Simulation summary

Within r²SCAN with spin-orbit coupling, cubic AlIrTiZn (F-43m) is found to have an E_inv (r2SCAN, negative for inverted bands) of 1.00 eV.
tetragonal AsMnNa (P4/nmm) (spins: c) was studied in r²SCAN with spin-orbit coupling, where its E_inv (r2SCAN, negative for inverted bands) equals 1.31 eV.
rhombohedral PbTe2Tl2 (R-3m) was studied in r²SCAN with spin-orbit coupling, where its E_inv (r2SCAN, negative for inverted bands) equals -0.17 eV.
Within r²SCAN with spin-orbit coupling, kesterite Ag2SnTe4Zn is found to have an E_inv (r2SCAN, negative for inverted bands) of 0.27 eV.
RbOsCl6 (F-43m) (spins: c) was studied in r²SCAN with spin-orbit coupling, where its E_inv (r2SCAN, negative for inverted bands) equals 1.13 eV.